reaction Ni(tmeda)Cl* → NiCl* + tmeda* on Ni/Si-terminated NiSi(010) (axes b < a < c), tmeda: tetramethylethylenediamine by rev-vdW-DF2 (remark: the saddle has no imaginary mode on a rigid slab; the surface itself rearranges) → Ni-N separation at the saddle point for the dissociating bond 2.29 Å, total net Bader charge of the adsorbed species in the TS geometry -0.31 e, zero-point vibrational energy correction to the forward reaction barrier -0.02 eV